Calculated properties

Compound; System; Functional; Shortest Ir-Ir bond length at the adsorbate/surface interface [Å]; Shortest C–Ir bond length between adsorbate and surface [Å]; Longest C-C bond length in the adsorbate [Å]; r_max(Ir–C), adsorbate-internal bonds [Å]
Ir(cyclo[C(CHCH3)CHCHCHCH])(chd) adsorbed on Ir(211); chd: 1,3-cyclohexadiene; rev-vdW-DF2; 2.69; 2.14; 1.54; 2.18